Calculated properties

Task: estimate the r2SCAN+U result for LaV3O6 (P63, no. 173).
Answer: volume 11.7 Å³ per atom